DFT results

Q: What does r²SCAN give for orthorhombic In$_{2}$Al$_{3}$As$_{3}$Sb$_{2}$ (Imm2)?
A: The hole effective mass (harmonic mean over directions) is 0.172 m_e.

Q: What does PBEsol give for monoclinic Cs$_{2}$LaBiSe$_{4}$ (P2/m)?
A: The hole effective mass (harmonic mean over directions) is 0.511 m_e, the Hill-averaged shear modulus G$_{H}$ is 18.53 GPa, the modulus of elasticity (Hill average) is 47.21 GPa, the Poisson's ratio (Voigt–Reuss–Hill average) is 0.274 and the polycrystalline P-wave velocity is 3.237 km s⁻¹.

Q: What does optB86b-vdW give for monoclinic Pb$_{2}$SeS (C2/m) (remark: doubtful)?
A: The hole effective mass (harmonic mean over directions) is 0.128 m_e.

Q: What does PBEsol give for rhombohedral SrBi$_{2}$Sc$_{2}$O$_{7}$ (R32) (remark: doubtful: two programs disagree under PBEsol)?
A: The hole effective mass (harmonic mean over directions) is 6.432 m_e.

Q: What does r²SCAN give for orthorhombic RbAsH$_{2}$ (Imm2)?
A: The hole effective mass (harmonic mean over directions) is 0.631 m_e.

Task: estimate the LDA result for rhombohedral MgCdSn$_{2}$O$_{6}$ (R3).
Answer: hole effective mass (harmonic mean over directions) 1.931 m_e

Q: What does SCAN+rVV10 give for rhombohedral La$_{6}$BiAsO$_{12}$ (R$\bar{3}$) (remark: doubtful)?
A: The hole effective mass (harmonic mean over directions) is 4.795 m_e.

Task: estimate the PBEsol result for tetragonal K$_{2}$ZnSnTe$_{4}$ (I$\bar{4}$2m).
Answer: hole effective mass (harmonic mean over directions) 0.568 m_e, Hill-averaged shear modulus G$_{H}$ 11.43 GPa, modulus of elasticity (Hill average) 28.80 GPa, elastic tensor component C$_{11}$ 33.61 GPa, elastic tensor component C$_{12}$ 13.59 GPa and elastic tensor component C$_{13}$ 8.76 GPa